Calculated properties

formula  space group  system  functional  remark  isotropic hyperfine constant a of iron-57 [MHz]  ⁵⁷Fe dipolar hyperfine parameter A_dip (A∥ = A_iso + 2A_dip) [MHz]
Si  -  Fe-In pair (Fe_i–In_Si), charge 0, spin 3/2, about C2v symmetry, nucleus: Fe with 9 Si at 2.42 to 2.81 Å and 1 In at 2.74 Å, part of the defect and with the most spin  PBEsol on HSE06 geometries  transition-metal guests' couplings missed their lab check; the orbital term is left out, and may be large  -9.53  -1.29
monoclinic HfO2  P21/c  Fe atom occupying a Hf lattice site (Fe_Hf), charge 0, spin 2, about C1 symmetry, nucleus: Fe with 6 O at 1.82 to 2.26 Å, part of the defect and with the most spin  HSE  transition-metal guests' couplings missed their lab check; the ground state is unsure; the orbital term is left out, and may be large  -16.5  2.72